With PBEsol, we obtain for the (11-20) surface of Ga5PAs2Sb2 in R3m (8.2 Å film) an average nearest-neighbour interatomic distance of 2.452 Å, a film thickness measured between the outermost atomic centers of 7.258 Å and a minimum atomic pair distance r_min of 2.328 Å. Calculations on the (110) surface of cubic GaN (8.0 Å film) with PBE yield an average nearest-neighbour interatomic distance of 1.922 Å, a film thickness measured between the outermost atomic centers of 6.497 Å and a minimum atomic pair distance r_min of 1.863 Å. With PBEsol, we obtain for the (001) surface of Fe₃Ni₂ in Immm, No. 71 (19.7 Å film) an average nearest-neighbour interatomic distance of 2.413 Å, a film thickness measured between the outermost atomic centers of 18.30 Å and a minimum atomic pair distance r_min of 2.377 Å. Calculations on the (11-20) surface of hcp Al in P63/mmc (4.3 Å film) with PBE yield an average nearest-neighbour interatomic distance of 2.737 Å, a film thickness measured between the outermost atomic centers of 2.775 Å and a minimum atomic pair distance r_min of 2.724 Å. Calculations on the (100) surface of rutile RuO₂ (4.5 Å film) with PBEsol yield an average nearest-neighbour interatomic distance of 1.888 Å, a film thickness measured between the outermost atomic centers of 3.960 Å and a minimum atomic pair distance r_min of 1.885 Å. Calculations on the (11-20) surface of Cd₂SSe in R-3m, No. 166 (5.9 Å film) with PBEsol yield an average nearest-neighbour interatomic distance of 2.689 Å, a film thickness measured between the outermost atomic centers of 3.969 Å and a minimum atomic pair distance r_min of 2.644 Å. Calculations on the (110) surface of PtNiGeSi in Pmm2, No. 25 (4.7 Å film) with PBEsol yield an average nearest-neighbour interatomic distance of 2.335 Å, a film thickness measured between the outermost atomic centers of 2.608 Å and a minimum atomic pair distance r_min of 2.254 Å. With PBE, we obtain for the (11-20) surface of Cd3S2Se in P3m1 (4.3 Å film) an average nearest-neighbour interatomic distance of 2.507 Å, a film thickness measured between the outermost atomic centers of 2.781 Å and a minimum atomic pair distance r_min of 2.482 Å. With PBEsol, we obtain for the (101) surface of argutite (GeO₂) (9.7 Å film) an average nearest-neighbour interatomic distance of 1.829 Å, a film thickness measured between the outermost atomic centers of 9.079 Å and a minimum atomic pair distance r_min of 1.779 Å. Calculations on the (11-20) surface of LiNbO₂ in P6₃/mmc, No. 194 (7.2 Å film) with r2SCAN yield an average nearest-neighbour interatomic distance of 1.983 Å, a film thickness measured between the outermost atomic centers of 5.719 Å and a minimum atomic pair distance r_min of 1.939 Å. With PBE, we obtain for the (110) surface of full-Heusler NbFe₂Al in Fm-3m, No. 225 (10.5 Å film) (remark: doubtful) an average nearest-neighbour interatomic distance of 2.502 Å, a film thickness measured between the outermost atomic centers of 8.568 Å and a minimum atomic pair distance r_min of 2.423 Å. With PBE, we obtain for the (010) surface of Ge₃SSeTe in Cm, No. 8 (4.0 Å film) an average nearest-neighbour interatomic distance of 2.537 Å, a film thickness measured between the outermost atomic centers of 2.777 Å and a minimum atomic pair distance r_min of 2.417 Å. Calculations on a 2D form of As₂Te₃ in C2/m, No. 12 (1 layer) with PBE+D3(BJ) yield an average nearest-neighbour interatomic distance of 2.732 Å, a separation of the outermost nuclei along the surface normal of 6.067 Å, an a-axis lattice constant of 3.992 Å and a b lattice parameter of 9.972 Å. Calculations on the (100) surface of Fe3Co2Pt in P2/m (19.0 Å film) with PBE yield an average nearest-neighbour interatomic distance of 2.456 Å, a film thickness measured between the outermost atomic centers of 16.90 Å and a minimum atomic pair distance r_min of 2.340 Å. With r2SCAN, we obtain for the (11-20) surface of InBP₂ in P3m1, No. 156 (7.2 Å film) an average nearest-neighbour interatomic distance of 2.089 Å, a film thickness measured between the outermost atomic centers of 6.343 Å and a minimum atomic pair distance r_min of 1.901 Å. With PBE+D3(BJ), we obtain for a sheet of VPBr in P63mc (2 layers) an average nearest-neighbour interatomic distance of 2.424 Å, a separation of the outermost nuclei along the surface normal of 9.041 Å and a mean interlayer distance of 5.902 Å. With PBE, we obtain for the (010) surface of Y₂ScNbO₇ in Cm, No. 8 (4.8 Å film) an average nearest-neighbour interatomic distance of 1.950 Å, a film thickness measured between the outermost atomic centers of 3.389 Å and a minimum atomic pair distance r_min of 1.813 Å. Calculations on the (001) surface of FeS in Pnma, No. 62 (11.1 Å film) with PBE (remark: doubtful) yield an average nearest-neighbour interatomic distance of 2.182 Å, a film thickness measured between the outermost atomic centers of 10.61 Å and a minimum atomic pair distance r_min of 2.135 Å. Calculations on a (10-10)-oriented film of AuSn (about 12 Å thick, with Cd for the outermost Sn) with PBE yield an average nearest-neighbour interatomic distance of 2.823 Å, a separation of the outermost nuclei along the surface normal of 9.339 Å and a nearest-neighbour separation between a substitutional atom and the host film of 2.795 Å. Calculations on a 2D form of PbC₂O₄ in P-1, No. 2 (1 layer) with rev-vdW-DF2 yield an average nearest-neighbour interatomic distance of 1.421 Å, a separation of the outermost nuclei along the surface normal of 3.475 Å, an a-axis lattice constant of 5.651 Å and a b lattice parameter of 7.255 Å. With PBE, we obtain for the (100) surface of BaCaZr2O6 in Imm2 (11.8 Å film) an average nearest-neighbour interatomic distance of 2.117 Å, a film thickness measured between the outermost atomic centers of 10.56 Å and a minimum atomic pair distance r_min of 1.936 Å. Calculations on a 2D form of rhombohedral MoS₂ (3 layers) with r2SCAN+D3(BJ) yield an average nearest-neighbour interatomic distance of 2.401 Å, a separation of the outermost nuclei along the surface normal of 15.44 Å and a mean interlayer distance of 6.165 Å. With PBE, we obtain for the (10-10) surface of Cd6Te5Se in P31m (6.9 Å film) an average nearest-neighbour interatomic distance of 2.772 Å, a film thickness measured between the outermost atomic centers of 4.987 Å and a minimum atomic pair distance r_min of 2.697 Å. Calculations on the (11-20) surface of MgZnTe₂ in P3m1, No. 156 (8.8 Å film) with r2SCAN yield an average nearest-neighbour interatomic distance of 2.645 Å, a film thickness measured between the outermost atomic centers of 7.294 Å and a minimum atomic pair distance r_min of 2.572 Å. Calculations on the (100) surface of GaAl₄Sb₅ in Imm2, No. 44 (4.4 Å film) with r2SCAN yield an average nearest-neighbour interatomic distance of 2.612 Å, a film thickness measured between the outermost atomic centers of 2.730 Å and a minimum atomic pair distance r_min of 2.600 Å. With PBEsol, we obtain for the (100) surface of Sr₂CN₂Cl₂ in C2/m, No. 12 (9.5 Å film) an average nearest-neighbour interatomic distance of 2.030 Å, a film thickness measured between the outermost atomic centers of 7.392 Å and a minimum atomic pair distance r_min of 1.236 Å. With PBE, we obtain for the (001) surface of LaNbO₄ in I4₁/a, No. 88 (11.7 Å film) an average nearest-neighbour interatomic distance of 1.965 Å, a film thickness measured between the outermost atomic centers of 10.59 Å and a minimum atomic pair distance r_min of 1.831 Å. With PBE, we obtain for the (10-11) surface of LaAl₂Pb₂ in P-3m1, No. 164 (3.6 Å film) an average nearest-neighbour interatomic distance of 2.955 Å, a film thickness measured between the outermost atomic centers of 1.877 Å and a minimum atomic pair distance r_min of 2.891 Å. Calculations on the (100) surface of Na₆PbO₅ in I4mm, No. 107 (11.7 Å film) with PBE yield an average nearest-neighbour interatomic distance of 2.223 Å, a film thickness measured between the outermost atomic centers of 11.53 Å and a minimum atomic pair distance r_min of 2.114 Å. With PBE+D3(BJ), we obtain for a 2D form of InSbSe₃ in R3m, No. 160 (2 layers) an average nearest-neighbour interatomic distance of 2.771 Å, a separation of the outermost nuclei along the surface normal of 15.83 Å and a mean interlayer distance of 9.259 Å. Calculations on the (010) surface of double perovskite MgLa₂TiO₆ (8.4 Å film) with PBEsol yield an average nearest-neighbour interatomic distance of 2.020 Å, a film thickness measured between the outermost atomic centers of 7.468 Å and a minimum atomic pair distance r_min of 1.837 Å. With PBE, we obtain for the (010) surface of MgZn₃O₄ in Cm, No. 8 (8.2 Å film) an average nearest-neighbour interatomic distance of 1.944 Å, a film thickness measured between the outermost atomic centers of 6.626 Å and a minimum atomic pair distance r_min of 1.883 Å.